B3LYP-D4/C-PCM with 12 explicit outer waters predicts that [Ce(NH$_{3}$)(H$_{2}$O)$_{8}$]3+ (solvent: water) (tricapped trigonal prismatic, doublet) has a mean bond length from Ce to ammonia of 2.685 Å, a mean bond length from Ce to water of 2.621 Å, a number of hydrogen bonds donated to the outer waters of 16 and a number of hydrogen bonds accepted from the outer waters of 4.